DFT results

formula, symmetry, case, functional, work function [eV]
Y2PdGa, P21/m, "(100) face, Pd-terminated, with Y beneath", DFT (r2SCAN), 3.4